Computed values

HSE12s gives a neutral arsenic self-interstitial in tetragonal ZnMnAsO (space group P4mm) (32-atom host supercell) a total spin moment per cell of 2.349 μ_B and a largest local magnetic moment (spin contribution) of 4.312 μ_B.